{"formula": "TiGa3 on 3C-SiC(001)", "xc": "r2SCAN", "interface energy [J/m²]": 2.06}
{"formula": "NbB on H-terminated diamond(111)", "xc": "r2SCAN", "interface energy [J/m²]": 2.18}
{"formula": "YSe on β-Ga2O3(100)", "xc": "r2SCAN", "interface energy [J/m²]": -2.38}
{"formula": "SrGe/Ge(110) contact", "xc": "r2SCAN", "interface energy [J/m²]": 0.48}
{"formula": "MoIr on diamond(110)", "xc": "r2SCAN", "interface energy [J/m²]": 4.28}
{"formula": "Ru/AlGaSb2(001) contact", "xc": "r2SCAN", "interface energy [J/m²]": 1.03}
{"formula": "NbAu2/GaN(10-10) contact", "xc": "r2SCAN", "interface energy [J/m²]": 1.34}
{"formula": "LaSi2/BeTe(001) contact", "xc": "r2SCAN", "interface energy [J/m²]": -0.32}